Computed values

crystal	symmetry	theory	result
NaCrTi2O6	C2/c	r²SCAN+U	electrons per atom (filled shells, Cr 3d) 4.1; band centre from the valence band top (filled shells, Cr 3d) -2.08 eV; electrons per atom (filled shells, Ti 3d) 2.0; band centre from the valence band top (filled shells, Ti 3d) -3.76 eV; electrons per atom (filled shells, O 2p) 5.0; band centre from the valence band top (filled shells, O 2p) -3.11 eV
orthorhombic MgRh$_{2}$Ga$_{5}$	Immm, #71	r2SCAN	absorption of a small sphere in water (400 to 700 nm) 15 μm²/μm³; absorption of a small sphere in water (700 to 1350 nm) 4.6 μm²/μm³
monoclinic Rb$_{3}$Sr$_{2}$TaO$_{6}$	C2/m, #12	r²SCAN shifted to the HSE06 gap	refractive index at long wavelengths 1.84; electronic permittivity 3.37; refractive index at 589 nm 1.87; birefringence at long wavelengths 0.026; birefringence at 589 nm 0.026; Abbe number 35
monoclinic C$_{2}$H$_{9}$BKN	P2$_{1}$/c, #14	r²SCAN+rVV10	elastic constant (C44) 4.9 GPa; elastic constant (C55) 6.7 GPa; elastic constant (C66) 5.7 GPa; elastic constant (C15) 2.7 GPa; elastic constant (C25) 0.2 GPa; elastic constant (C35) -0.2 GPa